Calculations on transition state 2 of the aqueous-phase Zr(OH)3-OZr(OH)3 + H2SO4 reaction (Zr–O scission, cluster model of ZrO2) (3 further explicit waters, etchant at 1 mol/L, its parts already together, a path on which the metal first binds the new group; at this point: H transfer) with ωB97M-V/SMD//B3LYP-D4 yield a Wiberg bond index of the Zr–O bond to the leaving group of 0.66.